formula, symmetry, theory, ΔHf [eV per atom]
EuCoAl4, Pmma, PBE+U, -0.4